First-principles data

Calculations on the (110) surface of AgSe (F-43m) (6.2 Å film) with PET-MAD-S 1.6 (machine-learned potential) yield a surface energy of 0.34 J/m².

Calculations on WC-type zirconium monotelluride(112̄0) surface (15.2 Å film) with PBEsol (remark: doubtful: it includes the strain energy of another functional's geometry) yield a surface energy of 1.25 J/m².

Calculations on trigonal Al1 N3 Sc1 Y1(112̄0) surface (P3m1) (4.8 Å film) with r2SCAN (remark: doubtful: it includes the strain energy of another functional's geometry) yield a surface energy of 2.57 J/m².

With PET-OMAD-S (machine-learned potential), we obtain for tetragonal Ag3 Mg1(1 0 0) surface (I4/mmm) (10.2 Å film) a surface energy of 1.13 J/m².

Calculations on the (100) surface of In2AlAs2Sb (Imm2) (6.5 Å film) with SCAN (remark: doubtful: it includes the strain energy of another functional's geometry) yield a surface energy of 0.61 J/m².

Calculations on monoclinic Br1 Cl3 Li4(0 1 0) surface (C2/m) (3.6 Å film) with PBEsol yield a surface energy of 0.25 J/m².

With PBE, we obtain for the (001) surface of rock-salt InN (Fm-3m) (7.1 Å film) a surface energy of 0.75 J/m².

With vdW-DF, we obtain for a (0 1 0) slab of orthorhombic tantalum pentoxide (Ta₂O₅) (Cmmm) (19.5 Å film) (remark: doubtful: it includes the strain energy of another functional's geometry) a surface energy of 0.63 J/m².

With r2SCAN, we obtain for tetragonal Na2 Zn1(1 0 1) surface (I4/mcm) (4.5 Å film) (remark: doubtful: it includes the strain energy of another functional's geometry) a surface energy of 0.31 J/m².

With PBEsol, we obtain for a (1 0 0) slab of cubic palladium diselenide (PdSe₂) (Pa3̄) (6.2 Å film) a surface energy of 0.33 J/m².

Calculations on orthorhombic C1 Cr1 N2 Nb2(0 1 0) surface (Imm2) (4.3 Å film) with PBEsol yield a surface energy of 1.34 J/m².

With MACE-MPA-0 (machine-learned potential), we obtain for orthorhombic Mo2 Si6 W1(0 0 1) surface (Immm) (19.2 Å film) a surface energy of 2.64 J/m².